| Formula | Space group | Theory | ΔHf [eV atom⁻¹] |
|---|---|---|---|
| monoclinic Zn2BeTe3 | Cc | r2SCAN | -0.52 |